DFT results

## AuBe5-type UNi5, +1% biaxial strain in the (001) plane
DFT-r2SCAN results
average volume per atom: 12.6 Å³ per atom